First-principles data

We ran RPBE on W occupying Ti sites at the (011) twin plane in C54 TiSi2 (0.88 solute atoms per square nanometre, a-axis shortest, c-axis longest) (remark: not checked against measurements; the solute's site lies off the boundary plane) and found that its segregation energy at the most favorable site relative to the corresponding bulk TiSi2 site, negative if segregating is 0.08 eV.